Computed values

Formula	Space group	Functional	Magnetic moment per atom [μ_B/atom]
MoS₈V₂W	Imm2, orthorhombic	DFT (LDA)	0.00